Calculated properties

a-SiO₂ with an OH site density of 4.1 sites/nm², MoCl5 adsorbed on a full inhibitor layer of CF3COOH (bound by CF3COOH + OH* → C2O2F3* + H2O; 3.4 per nm²), less one molecule per cell,, 10 Pa gas pressure, 1.45 nm² cell
functional: transition-state theory on optB88-vdW//r2SCAN+rVV10
remark: not checked against measurements; one patch of a glass that a learned potential made; the slab has a lower form; with estimated vibrations
log10 of the equilibrium fractional coverage by the intact molecule, ignoring reactions (400 °C): -6.9